r²SCAN ΔSCF on r²SCAN+rVV10 geometries run on bare Cu(111), O atom (in C5MoO5; bonded to C; one of 5 alike) of the adsorbed product of the step Mo(CO)6 → Mo(CO)5* + CO*, coverage 1.14 per nm² (remark: not checked against measurements; the product may have lower forms) finished: core-level O 1s binding-energy shift (relative to O bonded to C in gaseous hexacarbonylmolybdenum, after adding the adsorbate-free surface's work function) = -2.56 eV, initial-state part of the O 1s shift (relative to O bonded to C in gaseous hexacarbonylmolybdenum, after adding the adsorbate-free surface's work function) = -0.26 eV, final-state (screening) part of the O 1s shift (relative to O bonded to C in gaseous hexacarbonylmolybdenum, after adding the adsorbate-free surface's work function) = -2.30 eV
RPBE run on Rh adatom on Rh(111), ε_biax = −1.5% (remark: the same calculation in r2SCAN+rVV10 missed its lab check on metal adatoms) finished: adsorption energy from the free atom (negative if bound) = -3.655 eV
transition-state theory on rev-vdW-DF2//r²SCAN+rVV10 run on amorphous Al2O3 with 7.2 OH per 100 Å² of surface, MoO2Cl2 adsorbed on a full inhibitor layer of benzenethiol (bound by PhSH + OH* → C6H5S* + H2O; 2.7 per nm²), less one molecule per cell,, 1.11 nm² surface unit cell, gas-phase pressure of 10 Pa (remark: not checked against measurements; one patch of a glass that a learned potential made; the slab has a lower form; with estimated vibrations) finished: log10 of the equilibrium fractional coverage by the intact molecule, ignoring reactions (400 °C) = -5.3
PBE0-D3(BJ) run on gaseous [AlMe2(vinyl)]2 finished: dipole moment = 0.26 D, HOMO energy = -7.38 eV, computed HOMO-LUMO gap = 6.04 eV, zero-point energy = 599.9 kJ/mol, standard entropy at 298 K = 542 J/(mol K), harmonic wavenumber of the strongest infrared band = 712 cm-1
rev-vdW-DF2 run on CO2 adsorbed on Mo(110) already carrying 5.3 C adatoms per square nanometre, lateral cell area: 1.12 nm² (remark: this method missed its lab check on clean surfaces; the surface itself rearranges; the layer has a lower arrangement that the search missed) finished: adsorption energy (negative if bound) = -2.18 eV, change in adsorption energy from the clean surface (positive if weaker) = -0.62 eV
r²SCAN + spin-orbit coupling + Boltzmann transport with a constant mean free path run on Sc5Sn3 (space group P63/mcm), r²SCAN geometry (remark: the same calculation in r2SCAN missed its lab check; a component's sign depends on the scattering that is assumed) finished: ordinary weak-field Hall coefficient at 295 K (negative if electron-like) (field along a) = -5.89 ×10⁻¹⁰ m³/C, ordinary weak-field Hall coefficient at 295 K (negative if electron-like) (field along c) = -4.91 ×10⁻¹⁰ m³/C, ordinary weak-field Hall coefficient at 295 K (negative if electron-like) (averaged over directions) = -5.56 ×10⁻¹⁰ m³/C
r2SCAN meta-GGA run on O-site N dopant in amorphous InGaZnO (In/Ga/Zn = 3/1/2), charge -1, as a nitride ion, with N bonded to Ga at 1.86 Å, Zn at 1.96 Å, In at 2.05 Å, In at 2.12 Å (remark: a learned potential made the glass) finished: highest harmonic wavenumber of the defect's atoms, with the host held = 713 cm-1, Bader charge of that N = -1.55 e
r2SCAN meta-GGA run on diamond cubic Si (space group Fd-3m), Pt on Si's site next to interstitial C, charge +1, Cs symmetry, atom: the defect's C, with 3 Si as neighbours finished: single-atom (Einstein) wavenumber (stiffest axis, with all other atoms held) = 932 cm-1, single-atom (Einstein) wavenumber (middle axis, with all other atoms held) = 605 cm-1, single-atom (Einstein) wavenumber (softest axis, with all other atoms held) = 299 cm-1
transition-state theory on rev-vdW-DF2//r²SCAN+rVV10 run on bare TiSi2 (C54) (001), MoO2Cl2 adsorbed, 1.57 nm² surface unit cell, gas-phase pressure of 10 Pa (remark: not checked against measurements; the slab has a lower form) finished: log10 of the equilibrium fractional coverage by the intact molecule, ignoring reactions (250 °C) = 0.0
r2SCAN meta-GGA run on zinc-blende InP, Ge replacing P, charge -1, atom: P with 4 In at 2.54 to 2.58 Å, 4.2 Å from the defect finished: Bader charge of P (ground state) = -0.84 e, change in the Bader charge of P (from the perfect crystal) = 0.00 e
optB88-vdW//PBE0-D3(BJ) run on the gas-phase reaction CH2CHCHO → CH2CHCO + H finished: reaction enthalpy at 298 K = 356.6 kJ/mol
PBE0-D3(BJ)//ωB97X-D3(BJ) run on gas-phase dissociative ionization e⁻ + SiF(OMe) → SiF + OCH3⁺ (rearranged) + 2 e⁻ (remark: not checked against measurements) finished: thermochemical threshold energy at 0 K = 12.10 eV